[DFT (LDA)] In2AlGaO6 (R3) (remark: doubtful: it includes the strain energy of another functional's geometry): mixing enthalpy with respect to R32 InAlO3 and R32 InGaO3 = -1.262 meV per atom